First-principles data

crystal	symmetry	system	theory	remark	result
amorphous In-Ga mixed oxide with a molar In-to-Ga ratio of 1:2	-	O atom (bonded to 1 In and 2 Ga; to 2 In and 2 Ga without the defect; 3.20 Å from the defect) at an O vacancy holding two H (charge 0; as two H on metals; the missing O was bonded to 2 In and 1 Ga; nearest metals Ga at 1.9 Å, Ga at 2.7 Å, In at 2.9 Å, Ga at 3.2 Å and In at 3.3 Å)	LAK on r²SCAN geometries	such values missed their lab check; a learned potential made the glass	¹⁷O NMR quadrupolar coupling parameter C_Q 3.88 MHz
intermediate (INT) along the aqueous-phase pathway for Ge–O bond breaking by F⁻ in the GeH2(SiH3)-OH cluster model of SiGe	-	3 further explicit waters, etchant at 1 mol/L, associative path; at this point: adduct	ωB97M-V/SMD//B3LYP-D4	-	Ge(central)–O(leaving) Wiberg index 0.54; intrinsic atomic orbital (IAO) charge on the Ge center 0.67 e; charge of the departing O atom in the intrinsic atomic orbital basis -0.90 e; Ge-F WBO (newly formed bond) 0.23
amorphous In-Ga mixed oxide with a molar In-to-Ga ratio of 1:5	-	Ga atom (bonded to 4 O; to 5 O without the defect; 3.75 Å from the defect) at interstitial H (charge -1; as a hydroxyl; nearest metals Ga at 2.2 Å, Ga at 2.3 Å, In at 2.7 Å, Ga at 3.3 Å and Ga at 3.6 Å)	DFT (r2SCAN)	such values missed their lab check; a learned potential made the glass; the structure isn't a minimum in HSE06; it may ionize in a larger cell; metals trap two of the electrons, and in HSE06 such forms are almost never as stable as charge +1	gallium-71 quadrupolar coupling C_Q 19.2 MHz; quadrupole asymmetry parameter η 0.77
H diffusion along the Σ7 (21-30)[0001] symmetric tilt grain boundary in hcp Ru	-	-	RPBE	the same calculation in r2SCAN missed its lab check	E_seg relative to the most stable bulk Ru site (negative = bound) -0.27 eV
inward diffusion of S at the Rh(110) surface	-	1.6 S atoms/nm², from its most stable site on the surface to that up to 2.15 Å deep	rev-vdW-DF2	not checked against measurements; the saddle leads to a state with a displaced host atom	pre-exp. factor (300 °C) 9.5e+11 s⁻¹
alpha-cristobalite SiO2 (101) surface carrying 4.9 × 10¹⁴ single silanols/cm²	-	band of the Hf-Cl stretch of Cl bonded to Hf (the lower in wavenumber of 2 such; one mode per cell) at the reacting site after the step O-HfCl3* + N2H4 → O-HfCl2(NHNH2)* + HCl (earlier: HfCl4 binds at O-H and loses Cl as HCl), simulation cell of 1.6 nm²	rev-vdW-DF2	not checked against measurements; the product may have lower forms; less sure, as it couples to atoms that were held	IR band intensity per simulation cell (electric field along the surface normal) 1.8 km/mol
C	Fd-3m	Al on C's site next to Al on C's site, charge +1, spin 1/2, about Cs symmetry, nucleus: Al with 9 C at 1.78 to 2.13 Å and 1 Al at 2.19 Å, part of the defect, 3.56 Å from the atom with the most spin	PBEsol on HSE06 geometries	-	²⁷Al nuclear quadrupole coupling constant (NQCC) 9.46 MHz; atomic spin population (Voronoi partitioning) 0.005 electrons
ZnTe (zinc telluride)	F-43m	S replacing Te at a full screw dislocation, 1/2⟨110⟩ Burgers vector, ⟨110⟩ line direction, most stable core configuration found, defect spacing 17.3 Å along the line	HSE06 on r²SCAN geometries	the same calculation in r2SCAN missed its lab check in Si	binding energy to the dislocation (positive = attractive) at a Fermi level 0.13 eV above the VBM 0.47 eV; binding energy to the dislocation (positive = attractive) at a Fermi level 1.84 eV above the VBM 0.25 eV
acid hydrolysis of the Si–Ge bond in the SiGe cluster model SiH3-GeH3 by aqueous H3O⁺	-	extra explicit H2O: 3, etchant: 1 mol/L, pathway: direct, no adduct	DLPNO-CCSD(T)/CBS//B3LYP-D4 plus ωB97M-V/SMD solvation	this method missed its lab check; probably too high, as the hydronium must stay beside the bond; ωB97M-V's barriers for Ge and SiGe are far above those from measured etch rates	Gibbs free energy barrier at 25 °C (largest rise from the reactants or any preceding minimum) 171.4 kJ mol⁻¹; log10 of the Eyring rate constant per bond (s⁻¹) at 25 °C and 1 M etchant -17.2
polar Pca2_1 ZrO2(001) slab between the (110) faces of two tungsten electrodes shorted together	-	8 cation planes thick, bcc W strained to fit the film, abrupt single-domain model, polarization counted from cubic fluorite, with 1/2 O removed for each outermost cation at its top interface, polarized away from the top interface	HSE06 band edges on the r²SCAN+rVV10 line-up	this method missed its lab check	electron Schottky barrier height with polarization pointing away from the interface 1.79 eV; EC − EF at the interface that the polarisation points towards 2.30 eV; hole injection barrier at the electrode from which the polarization points away 3.76 eV; p-type Schottky barrier with polarisation pointing towards the interface 3.25 eV
Ta in fcc Cu at the Σ = 11 symmetric tilt boundary, GB plane (332), rotation axis [1-10]	-	most stable solute configuration, Γ = 1/1.20 atoms/nm²	DFT (r2SCAN)	-	distance from the Ta solute to the nearest Cu atom 2.56 Å; net Bader charge of the Ta solute 1.21 e; Voronoi cell volume of the Ta solute 13.7 Å³
wurtzite gallium nitride	P63mc	molybdenum at an interstitial site, charge +2, spin 1, about Cs symmetry, nucleus: Ga with 4 N at 1.91 to 1.99 Å, 3.87 Å from the atom with the most spin, mean of 2 alike	DD-PBE0 on HSE06 geometries	-	⁶⁹Ga quadrupolar coupling constant CQ 19.6 MHz; atomic spin population (Voronoi partitioning) 0.001 electrons
hydroxylated monoclinic HfO2(-111), with 2.3 terminal OH, 2.3 bridging OH and 2.3 H2O per nm²	-	reaction O-H* + MoO2Cl2 → O-MoO2Cl* + HCl (first ligand exchange), 1.31 nm² cell	r²SCAN+rVV10	other bonds change too; the saddle covers only part of the step; so low a frequency is only rough	lower bound on the imaginary barrier frequency ω‡ 75 cm⁻¹
amorphous Ga-Zn mixed oxide with a molar Ga-to-Zn ratio of 5:1	-	Ga atom (bonded to 5 O; to 4 O without the defect; 2.91 Å from the defect) at interstitial H (charge +1; as a hydroxyl; nearest metals Ga at 2.3 Å, Ga at 2.8 Å, Ga at 2.9 Å, Zn at 2.9 Å and Ga at 3.1 Å)	LAK on r²SCAN geometries	such values missed their lab check; a learned potential made the glass	gallium-71 quadrupolar coupling C_Q 21.0 MHz
Cl on O's site in amorphous In-Ga oxide (In:Ga = 1:1)	-	at an O site originally bonded to Ga at 1.83 Å, In at 2.09 Å, In at 2.10 Å	HISS	a learned potential made the glass; not checked against measurements; one site in one model; one of its charges may have a lower form; the ion has left its site, so it's more like an interstitial near a neutral vacancy; includes a lasting rearrangement of the glass	E_CBM - E(+1/−1) -0.51 eV
β-Si3N4(0001) surface with 6.0 NH2/nm² and 6.0 NH/nm²	-	reaction N-GaEt2* + NH3 + NH3 → N-GaEt(NH2)* + C2H6 + NH3 (co-reactant's ligand exchange; following N-H* + GaEt3 → N-GaEt2* + C2H6; the grafted Ga is bonded to one N and one NH2 of the surface), simulation cell of area 1.50 nm²	HSE06-D3(BJ)//r²SCAN+rVV10	not checked against measurements; other bonds change too	reaction energy from separated reactants to separated products -0.38 eV; product desorption energy, both gaseous products 0.46 eV
Re (rhenium)	P63/mmc	freestanding [10-10]-oriented nanowire, 0.56 nm in diameter,, temperature 300 K, axial current flow, 8 atoms in the 1D unit cell	DFT (r2SCAN)	not checked against measurements	ballistic quantum conductance at ΔEF = -0.2 eV 3.40 G₀; ballistic quantum conductance at ΔEF = -0.1 eV 2.64 G₀; ballistic quantum conductance at ΔEF = +0.1 eV 5.35 G₀; ballistic quantum conductance at ΔEF = +0.2 eV 4.27 G₀
acid hydrolysis of the Al–P bond in the AlP cluster model AlCl2(H2O)-PH2 by aqueous H3O⁺	-	microsolvated by 3 additional H2O, c(etchant) = 1 mol/L, bond hydrolysis	ωB97M-V/SMD//B3LYP-D4	this method missed its lab check; the metal has fewer neighbors than in many solids, so may react far more easily than its film; the metal may hold too few waters; ωB97M-V's barriers on metals are below measured ones	ΔE‡_elec(gas) contribution to ΔG‡ (25 °C) -38.9 kJ mol⁻¹; continuum solvation correction ΔΔG_solv to the free-energy barrier at 25 °C 24.1 kJ mol⁻¹; ΔZPE term of the free-energy barrier ΔG‡ at 25 °C 1.1 kJ mol⁻¹; finite-temperature enthalpy correction to the Gibbs free energy barrier (without ZPVE) at 25 °C -5.2 kJ mol⁻¹; entropic contribution (−TΔS‡) to the Gibbs free energy of activation at 25 °C 64.9 kJ mol⁻¹
ferroelectric orthorhombic (Pca2_1) Hf0.5Zr0.5O2(001) sandwiched between VN(110) electrodes under short-circuit conditions	-	8 cation planes thick, ordered alloy, rock-salt VN strained to fit the film, single domain, polarization counted from cubic fluorite	RPBE on r²SCAN+rVV10 geometries	not checked against measurements; the electrode is strained by up to 6.4%; an electrode reconstructed; an interface reacted	out-of-plane E-field in the film (negative if depolarizing) -0.6 MV/cm
perovskite (SrZrO3)_8 cell with 1 Sr missing and Nb occupying 2 of the Zr positions	-	minimum-energy configuration among those sampled, fully optimized, P1 symmetry, a ≤ b ≤ c in pseudocubic notation, monodomain, clamped-cell response at 0 K	DFT-LDA	the same calculation in r2SCAN+rVV10 missed its lab check; the cell is polar, so this may be a frozen ferroelectric's response	average static dielectric constant 46.5; static k-value in the a direction 49.1; static permittivity in the b direction 46.8; c-axis static dielectric constant 43.6
reactant complex of the gas-phase abstraction Ni(EtCp)2 + CH3 → Ni(cyclo[C(CHCH3)CHCHCHCH])(EtCp) + CH4	-	in the doublet electronic state	PBE0-D3(BJ)//ωB97X-D3(BJ)	not checked against measurements	ΔH(298 K) relative to separated reactants -21.8 kJ mol⁻¹
amorphous phase of Nb2O5	-	reaction Nb-O + CH3OH → Nb-OCH3 + H-O of one molecule with one Nb-O bond, attack on the Nb of an NbO5 unit at one 3.39 Å bond chosen for a low saddle point, leaving O shared by 2 Nb at 113° and 134° to that bond	rev-vdW-DF2 on r²SCAN+rVV10 geometries	the same calculation in r2SCAN+rVV10 missed its lab check on reaction energies; a learned potential made the glass; other bonds change too; the search is unsure in glasses with a metal; the attacked bond doesn't fully break; counted from a lower form of the glass	net reaction energy E_rxn (reference: molecule in vacuum and empty glass matrix, negative values favorable) -0.51 eV
rhombohedral yttrium oxyfluoride	-	yttrium-site chromium	r²SCAN with HSE06 band edges	less sure for a partly filled d or f shell; the carriers may be the host's own; a charge may not be stable; the host's gap may be too narrow; this method missed its lab check	E(+3/+2) - E_VBM 0.97 eV; E_CBM - E(+3/+2) 5.67 eV; E(−1/−2) - E_VBM 5.85 eV; E_CBM - E(−1/−2) 0.79 eV
H3O⁺-assisted cleavage of the Si–Ge bond by HF in water for the SiH(GeH3)(OH)-GeH3 cluster model of SiGe	-	microsolvated by 3 additional H2O, c(preassociated etchant) = 1 mol/L, associative path	B3LYP-D4/C-PCM	this method missed its lab check; ωB97M-V's barriers for Ge and SiGe are far above those from measured etch rates	free energy rise between the two structures that determine the ωB97M-V barrier (25 °C) 107.0 kJ mol⁻¹